When the (112̄0) surface plane of La₂GaTe [R3̄m] (4.3 Å thick layer) is calculated with PBEsol, the work function is 2.97 eV. We ran r2SCAN+D3(BJ)-ATM on the (111) surface plane of K₂VBr₆ [Fm3̄m] (11.7 Å thick layer) (remark: doubtful: the run may have ended in a false, metastable or unconverged electronic or spin state) and found that its work function is 5.98 eV. We ran r²SCAN on the (110) surface of AgCu7 [P4/mmm] (3.7 Å film) and found that its work function is 4.64 eV. We ran LDA on a thin (112̄0)-oriented layer of Sc₂AsSe (thickness ≈ 10 Å, indexed as {110} in the underlying cubic cell, Bi substituted for the outermost Sc) and found that its work function is 3.95 eV. We ran HLE16 on the (001) surface of ZrGe3 [Cmcm] (11.5 Å film) (remark: doubtful) and found that its work function is 4.99 eV. When the (112̄0) surface plane of CaZnGe [P6̄m2] (6.3 Å thick layer) is calculated with r²SCAN, the work function is 4.13 eV. We ran PBEsol on the (100) surface plane of La₂Rh₂Pd [Immm] (4.6 Å thick layer) and found that its work function is 3.15 eV. When the (112̄0) surface plane of TiNbCAs [P6̄m2] (6.5 Å thick layer) is calculated with PBEsol, the work function is 4.15 eV. We ran r²SCAN on the (100) surface plane of WMoCr [P4/nmm] (9.1 Å thick layer) and found that its work function is 4.04 eV. When the (001) surface plane of MoNiSi [Pnma] (10.4 Å thick layer) is calculated with HSE06, the work function is 4.44 eV. We ran vdW-DF-cx on the (11-20) surface of V6Mo [R-3] (16.7 Å film) and found that its work function is 4.25 eV. We ran r²SCAN on the (101̄0) surface plane of C14 Laves phase BaMg₂ (17.0 Å thick layer) and found that its work function is 2.33 eV. When the (100) surface plane of TiV₂Mn [Immm] (4.4 Å thick layer) is calculated with r²SCAN (remark: doubtful), the work function is 3.76 eV. When the (101̄1) surface plane of RuRh₄ [R3̄m] (9.2 Å thick layer) is calculated with r2SCAN+SOC, the work function is 4.79 eV. When the (101) surface plane of Mg₂Pt₄Pd₂B [I4/mmm] (13.9 Å thick layer) is calculated with v2-sregTM, the work function is 5.01 eV. When the (101) surface plane of CeCoSb₂ [P4/nmm] (11.8 Å thick layer) is calculated with PBEsol, the work function is 4.38 eV. We ran HSE06 on a (100) film of SrMnRhGe2 (about 8 Å thick, with Fe for the outermost Mn) (remark: doubtful) and found that its work function is 3.66 eV. We ran PBEsol on the (100) surface plane of Hf₂Ni [I4/mcm] (9.5 Å thick layer) and found that its work function is 3.37 eV. We ran r²SCAN on the (100) surface of TiCrN [P4/nmm] (5.9 Å film) (remark: doubtful) and found that its work function is 3.63 eV. We ran r2SCAN+SOC on the (001) surface plane of rocksalt ScAs [Fm3̄m] (16.2 Å thick layer) and found that its work function is 4.35 eV. When the (11-20) surface of PtPd2Ge4 [R-3m] (3.9 Å film) is calculated with r²SCAN, the work function is 4.85 eV. When the (100) surface plane of Y₃IrO [Cmcm] (5.5 Å thick layer) is calculated with PBEsol, the work function is 3.17 eV. When the (110) surface plane of Ta₂MoCo [P4/mmm] (4.5 Å thick layer) is calculated with PBEsol, the work function is 4.50 eV. When the (110) surface plane of SrGa₂Al [Pnma] (9.1 Å thick layer) is calculated with PBEsol, the work function is 3.55 eV.